Computed values

BLYP run on titanium nickel silicide TiNiSi in F-43m, at 15 GPa finished: calculated energy gap = 0.96 eV
DFT-PBEsol run on rutile-type rhodium dioxide, at 1.5 GPa finished: ΔV/V = -0.561 %